DFT (r2SCAN) gives the Fe-Ni-Ag compound FeNi2Ag in No. 166 a mean atomic volume of 12.7 Å3/atom. DFT-PBEsol predicts that silver thallium aluminum fluoride (AgTl2AlF6) in No. 225 (remark: without LO-TO splitting) has a highest Γ-point phonon frequency of 555 1/cm.